Simulation summary

formula; system; theory; remark; result
α-cristobalite SiO2(101) with a single-silanol density of 4.9 nm⁻²; "band of the rock of CH3 bonded to Si (mixed with the antisymmetric Si-C stretch of CH3 bonded to Si; the 2nd highest in wavenumber of 3 such; 2 modes per cell) at the reacting site before the step O-SiMe3* + Al2Me6 → O-Al2Me5* + SiMe4 (earlier: SiMe3(NMe2) binds at O-H and loses NMe2 as HNMe2), 1.6 nm² supercell"; r2SCAN+rVV10; -; contribution of the assigned motion to the band 59 %
B/1H-WS2 (one B atom, free-standing monolayer, one top-side V_S); at the penetration transition state; RPBE-D3(0) on r2SCAN+rVV10 geometries; bonds of the sheet break open; total magnetic moment μ_tot (spin contribution) 1 Bohr magnetons
glassy Ga2O3; "Ga atom (bonded to 4 O; to 5 O without the defect; 2.19 Å from the defect) at an O vacancy holding two H (charge 0; as two H on metals; the missing O was bonded to 3 Ga; nearest metals Ga at 1.9 Å, Ga at 2.2 Å, Ga at 2.6 Å, Ga at 2.7 Å and Ga at 2.9 Å)"; LAK on r2SCAN geometries; "such values missed their lab check; a learned potential made the glass"; C_Q(⁷¹Ga) 28.5 MHz
the gas-phase abstraction Ru(dmbd)(CO)3 + Br → Ru(CH3C(CH2)C(CH2)CH2)(CO)3 + HBr; dmbd: 2,3-dimethylbutadiene; r2SCAN-D4//ωB97X-D3(BJ); "the same calculation in ωB97M-V missed its lab check on activation energies; the saddle lies below the separated products"; enthalpic barrier at 298 K from infinitely separated reactants along the doublet reaction path -16.6 kJ/mol
bimolecular oxidative-addition reaction between Mo(C6H6)(CO)2(g) and CH3OH(g) producing MoH(C6H6)(CH3O)(CO)2(g); -; r2SCAN-D4//ωB97X-D3(BJ); the same calculation in ωB97M-V missed its lab check on activation energies; 298 K activation enthalpy for the singlet channel measured from the separated-reactant asymptote -6.4 kJ/mol
rutile titanium(IV) oxide; Co_Ti defect, charge +2, spin 3/2, about Cs symmetry, nucleus: O with 1 Co at 1.83 Å and 2 Ti at 2.17 to 2.20 Å, with the most spin, mean of 2 alike; HSE06; a lower, rearranged state exists; "¹⁷O A_iso -18.6 MHz; ¹⁷O anisotropic hfi parameter (A∥ − a)/2 -41.4 MHz; CQ(¹⁷O) -11.6 MHz; asymmetry parameter of the electric-field-gradient (EFG) tensor 0.62; integrated spin magnetization in the atom's Voronoi volume 0.832 electrons; net s-electron spin within the atom's projector augmented-wave sphere 0.013 electrons"
H-passivated Ge(110), one H per top Ge, with 4.4 nm⁻² O added by adsorption; reaction H2O(g) → O(surface) + H2(g), surface unit cell of 1.36 nm²; HSE06//r2SCAN+rVV10; r2SCAN+rVV10 missed its lab check on metals; integral reaction energy at this coverage, averaged from zero coverage -0.04 eV
(CH3)2NNH2* → N(CH3)2* + NH2* on CH2CHCHCH2-precovered Mo(110) (1.8 CH2CHCHCH2/nm²); 1.12 nm² surface supercell; harmonic transition-state theory on rev-vdW-DF2; "this method missed its lab check on clean surfaces' barriers; the layer has a lower arrangement that the search missed; may be too fast, as any rise to the separated fragments isn't counted"; "log10 k_fwd (s⁻¹) at 200 °C 12.4; log10 k_fwd (s⁻¹) at 300 °C 12.7; log10 k_fwd (s⁻¹) at 400 °C 12.8"